Calculated properties

* gas-phase protolysis ScCp3 + CH3OH → Sc(CH3O)Cp2 + CpH: ωB97X-D3(BJ) Sc-C distance (reacting bond in the first reactant) 2.51 Å, Sc-C Mayer bond order (reacting bond in the first reactant) 1.66, Hirshfeld charge on the Sc in the first reactant 0.43 e, H-O distance (reacting bond in the second reactant) 0.96 Å, H-O Mayer bond order (reacting bond in the second reactant) 0.98